HSE06-D3(BJ)//r²SCAN+rVV10 gives bis(ethylcyclopentadienyl)ruthenium adsorbed on a full inhibitor layer of HCOOH (bound by HCOOH + OH* → CHO2* + H2O; 1.4 per nm²), less one molecule per cell, on methyl-functionalized amorphous SiO₂ (model of SiOCH) with 2.8 Si-CH₃/nm² and 1.4 OH/nm² (1.45 nm² supercell) (remark: not checked against measurements; one patch of a glass that a learned potential made; the slab may have a lower form) an adsorption energy of the intact molecule, negative when bound of -0.76 eV.